Computed values

According to DFT-HSE06, LuPd2Ge2 (lutetium palladium germanide) [I4/mmm, No. 139] has a calculated energy band gap of 0.00 eV. According to DFT-HSE06, MgO [P42/mnm] (-1.5% uniaxial strain along [110], other dimensions held) has a calculated energy band gap of 5.08 eV. As measured, unstrained MgO (magnesia, Fm-3m) has a band gap of 7.8 eV.